Calculated properties

Within r²SCAN, Ru substituting for W at the coincidence interface of tetragonal WSi2(110) with Si-terminated 3C-SiC(111) (most stable site, one solute atom per 0.71 nm², matched at 4:9 surface cells, rotated by 0.2°, SiC strained by -1.7% and -2.5%) (remark: an idealized interface, with no sites tried inside the SiC) is found to have a d$_{min}$(Ru-Si) at the Ru solute of 2.46 Å, a d$_{min}$(Ru-W) at the Ru solute of 3.07 Å, a net atomic charge of the Ru solute (Bader) of -0.91 e, a Hirshfeld magnetic moment of the ruthenium solute of 0.00 Bohr magnetons and a Voronoi polyhedral volume of the Ru solute atom of 13.4 Å³.